Q: What does r2SCAN+rVV10 give for a substrate-free ZrO2 film with a thickness of 5 cation layers, cut parallel to the (001) plane of the polar Pca21 crystal (polar axis [001], no adsorbates, faces labeled by the initial (as-cut) polarization direction) (remark: this method missed its lab check; the film left that phase as it relaxed, and what it became depends on the search)?
A: The change from the bulk in the spacing between cation layers 3 and 4 (counted from the polarization's positive face) is 4.0 % and the change from the bulk in the spacing between cation layers 4 and 5 (counted from the polarization's positive face) is 7.3 %.